Simulation summary

| Crystal | Space group | System | Functional | Remark | Result |
|---|---|---|---|---|---|
| Ge₂SbScSe₅ | - | atomically thin sheet | r²SCAN | doubtful | ionization potential 4.85 eV |
| Al₂Sc₅LaO₁₂ | Cm | - | r²SCAN | - | mean distance from the Sc site to its 7 nearest neighbours 2.239 Å |
| AlZn | Pm-3m | - | revPBE | - | computed band gap 0.00 eV |
| VHf₃C₄ | Pm-3m | - | WC | - | computed band gap 0.00 eV |
| ordered Hf₀.₂₅Zr₀.₇₅O₂ | P-42m | - | DFT-LDA | - | computed band gap 4.06 eV |
| TiSe₂ | - | atomically thin sheet | PBE+SOC | - | density of states within about 0.2 eV of the Fermi level 0.307 states/eV per atom |
| cubic TiSrO₃ | Pm-3m | -3% biaxial strain parallel to (111), zero out-of-plane strain | GGA-PBEsol | - | energy relative to the unstrained cell 32.92 meV/atom; mean in-plane stress, positive in tension -15.47 GPa |
| FeCo3 | Pm-3m | - | GGA-PBE | - | lowest optical phonon at the zone centre (negative if imaginary) 189.4 cm⁻¹ |